DFT results

## Pd_4 on unpassivated Si(100) p(2×2) (buckled-dimer reconstruction), lowest form found, unreacted with the surface
r2SCAN+rVV10 results
remark: this method missed its lab check; an atom lies within the surface; may include a change of the surface itself; includes the cost of raising sunken adatoms to the surface; the intact adatom is only metastable; rests on an intact structure that is metastable against reacting with the surface; the flat form isn't level
ΔE for detaching one adatom to infinite separation on the surface: 0.68 eV